ilmenite-type LiNbO3 in R-3, Zn substituting for Li, 1 in 8 | DFT (PBE) (remark: doubtful: it includes the strain energy of another functional's geometry) | substitution energy: 3.01 eV
trigonal ordered In0.5Ga0.5N in P3m1, iron substitutional on gallium (site 2 of 3), 1 in 9 | DFT (PBE) | net spin moment of the cell: 4.941 μB | largest spin moment on one atom: 3.719 μB
trigonal Hg3S2Te (11-20) in P3m1, 6.6 Å film | r2SCAN meta-GGA | electron affinity: 4.47 eV
CuAu-type NiPt (101), 4.3 Å film | DFT (PBE) | work function: 5.32 eV
LiCuO in I4/mmm | GLLB-SC | computed smallest direct gap: 3.085 eV
monoclinic Sb2SeTe2 in Cm, 2D sheet, 2 layers | DFT-LDA (remark: doubtful) | electron affinity: 4.91 eV
orthorhombic tungsten ruthenium oxide WRuO4 in Cmmm, phosphorus substitutional on oxygen (next to 2 Ru and 1 W), 25% P | DFT (PBE) | density of states within about 0.4 eV of the Fermi level: 0.423 states/eV per atom
In6Ga2Se5S3, sheet | HSE03 | ionization energy: 6.43 eV